Calculated properties

HSE06 run on Hf₃Ru₂Ni (P4/mmm, #123) finished: formation energy = -0.75 eV per atom